{"formula": "reactant complex (RC) for the ligand-exchange reaction Nb(CH3)Cl4 + Al(CH3)3 → Nb(CH3)2Cl3 + Al(CH3)2Cl in the gas phase", "case": "singlet", "xc": "ωB97X-D3(BJ)", "Nb-Cl bond length (bond that breaks during the reaction) [Å]": 2.37, "Mayer bond order for the niobium–chlorine bond that undergoes cleavage in the reaction": 0.93, "Al-C bond length (bond that breaks during the reaction) [Å]": 1.97, "Mayer bond order for the aluminum–carbon bond that undergoes cleavage in the reaction": 1.05, "separation of the niobium and carbon atoms between which the reaction forms a bond [Å]": 3.99, "MBO of the Nb–C bond that forms in the reaction": 0.00}